Within rev-vdW-DF2, 5-layer MoS2 with stacking order AbA-CaC-AbA-BcB-CbC (sites lettered from the bottom, anions in capitals) (remark: not checked against measurements; this method probably binds layers somewhat too strongly) is found to have an interlayer binding energy (per interface) of 22.69 meV/Å².